{"formula": "Al9CrO12(BO3)2", "sg": "#1", "xc": "HSE06 hybrid DFT", "calculated minimum direct band gap [eV]": 5.60}
{"formula": "Na2TlBiBr6", "sg": "#146", "xc": "r²SCAN+rVV10", "electron effective mass [m_0]": 1.80}